{"formula": "SnTl2Te5", "sg": "I4/mcm", "xc": "mBJ", "calculated excess of the least direct gap over the band gap in mBJ [eV]": 0.02}
{"formula": "HgAuCs", "sg": "Cmcm", "xc": "mBJ", "calculated excess of the least direct gap over the band gap in mBJ [eV]": 0.74}
{"formula": "TaGaSr2O6", "sg": "I4/m", "xc": "mBJ", "calculated excess of the least direct gap over the band gap in mBJ [eV]": 0.00}
{"formula": "IrSiTe3", "sg": "R-3", "xc": "mBJ", "calculated excess of the least direct gap over the band gap in mBJ [eV]": 0.16}
{"formula": "Th2GeO2", "sg": "P-3m1", "xc": "mBJ", "calculated excess of the least direct gap over the band gap in mBJ [eV]": 0.30}
{"formula": "PdNaKTe2", "sg": "Pmmn", "xc": "mBJ", "calculated excess of the least direct gap over the band gap in mBJ [eV]": 0.78}
{"formula": "2H-WTe2", "xc": "mBJ", "calculated excess of the least direct gap over the band gap in mBJ [eV]": 0.00}
{"formula": "AlNaK3H6", "sg": "P-3m1", "xc": "mBJ", "calculated excess of the least direct gap over the band gap in mBJ [eV]": 0.29}
{"formula": "SnAu2BaS4", "sg": "C222_1", "xc": "mBJ", "calculated excess of the least direct gap over the band gap in mBJ [eV]": 0.15}
{"formula": "ThRbCsBr6", "sg": "I-4", "xc": "mBJ", "calculated excess of the least direct gap over the band gap in mBJ [eV]": 0.00}
{"formula": "PaCsS3", "sg": "Pm-3m", "xc": "mBJ", "calculated excess of the least direct gap over the band gap in mBJ [eV]": 0.00}
{"formula": "LiZnP", "sg": "F-43m", "xc": "mBJ", "calculated excess of the least direct gap over the band gap in mBJ [eV]": 0.50}